Calculated properties

Compound	Case	Theory	Remark	Energy relative to AcBbA BaAcB stacking [meV per unit cell]
bilayer of α-In2Se3-type Ga2Te3 (fourfold side down) on α-In2Se3-type Ga2Te3 (fourfold side up) in AcBbA AcCbA stacking	stacking sequence read from the bottom up, capital letters denote anions	HSE06-D3(BJ) on r²SCAN+rVV10 geometries	not checked against measurements; a layer's own planes slip at some shifts, so it may keep its form only by symmetry; sensitive to the layer spacing, which this method didn't relax	150.70